| Crystal | Space group | Method | Direction-averaged optical dielectric constant | Zero-frequency electronic refractive index (directional average) |
|---|---|---|---|---|
| KRbSnCl6 | P3m1 | GGA-PBEsol | 2.912 | 1.706 |